Calculated properties

At the HSEsol level, tetragonal Mg2IrPtCu4 intermetallic in I4/mmm (remark: without LO-TO splitting) shows a highest-frequency Γ mode without LO–TO splitting of 331 cm⁻¹.

At the DFT-HSE06 level, SrMgZnGa2 in I-4m2 (-0.75% biaxial strain in the (110) plane) shows a computed band-gap energy of 0.0 eV.

At the PBEsol+SOC level, tetragonal TiVRu2Si4 (titanium vanadium ruthenium silicide) in P4/mmm (in the unit cell of TiVNi2Si4) shows a net magnetic moment μ of 0.1 μ_B/atom.

According to PET-OMat-S (machine-learned potential), orthorhombic ordered Ba0.5Ca0.5Mo2O4 in Amm2 (remark: doubtful: it relaxed to a cell whose proportions differ from the given one's by over 8%) has a volume of 14 Å³ per atom.